First-principles data

AgIn5Ga2 (space group Cmcm) | r²SCAN | real part ε1 of the complex permittivity for 633 nm light: -37 | imaginary part of the dielectric function at 633 nm: 20
YPd2Zn (space group Pmmn) | r²SCAN | real part ε1 of the complex permittivity for 633 nm light: -4.2 | imaginary part of the dielectric function at 633 nm: 9.9
La3Ni2Sn3 (space group Cmcm) | r²SCAN | real part ε1 of the complex permittivity for 633 nm light: 5.2 | imaginary part of the dielectric function at 633 nm: 18
NiGaSi (space group P4/nmm) | r²SCAN | real part ε1 of the complex permittivity for 633 nm light: -0.33 | imaginary part of the dielectric function at 633 nm: 7.2
CuNi3Se8 (space group C2/m) | r²SCAN | real part ε1 of the complex permittivity for 633 nm light: -8.4 | imaginary part of the dielectric function at 633 nm: 22
ordered Zr0.25Ti0.75Pd3 (space group P4/mmm) | r²SCAN | real part ε1 of the complex permittivity for 633 nm light: 10 | imaginary part of the dielectric function at 633 nm: 52
PdCuZn2 (space group P4/mmm) | r²SCAN | real part ε1 of the complex permittivity for 633 nm light: -12 | imaginary part of the dielectric function at 633 nm: 4.9
MgRh6B5 (space group C2/m) | r²SCAN | real part ε1 of the complex permittivity for 633 nm light: 6.8 | imaginary part of the dielectric function at 633 nm: 18
CaAu3Sn (space group P4/nmm) | r²SCAN | real part ε1 of the complex permittivity for 633 nm light: -13 | imaginary part of the dielectric function at 633 nm: 15
Sc2InSn3 (space group I4_1/amd) | r²SCAN | real part ε1 of the complex permittivity for 633 nm light: -4.0 | imaginary part of the dielectric function at 633 nm: 22
RhCu5Zn2 (space group Pbam) | r²SCAN | real part ε1 of the complex permittivity for 633 nm light: -7.3 | imaginary part of the dielectric function at 633 nm: 23
Hf3PdZn2 (space group P4mm) | r²SCAN | real part ε1 of the complex permittivity for 633 nm light: 5.1 | imaginary part of the dielectric function at 633 nm: 24
Sr2Pd3Zn4Ga (space group P-4m2) | r²SCAN | real part ε1 of the complex permittivity for 633 nm light: -16 | imaginary part of the dielectric function at 633 nm: 15
Nb3Mo2Ru (space group Cmmm) | r²SCAN | real part ε1 of the complex permittivity for 633 nm light: -6.7 | imaginary part of the dielectric function at 633 nm: 34
Sr6Ag5In (space group Immm) | r²SCAN | real part ε1 of the complex permittivity for 633 nm light: -1.6 | imaginary part of the dielectric function at 633 nm: 5.7
Mg2ZrN2 (space group P-3m1) | r2SCAN+rVV10 | real part ε1 of the complex permittivity for 633 nm light: -0.77 | imaginary part of the dielectric function at 633 nm: 4.4